Computed values

compound; symmetry; functional; formation energy [eV/atom]
LaPrN2; P3m1; r2SCAN meta-GGA; -1.49